DFT results

Crystal, Space group, Theory, Absorptive part of the interband relative permittivity at 0.5 eV, Absorptive part of the interband relative permittivity at 0.75 eV, Absorptive part of the interband relative permittivity at 1 eV, Absorptive part of the interband relative permittivity at 1.25 eV, Absorptive part of the interband relative permittivity at 1.5 eV, Absorptive part of the interband relative permittivity at 2 eV
NbCoB₃, "Cmcm, no. 63", r²SCAN, 57, 42, 35, 28, 38, 26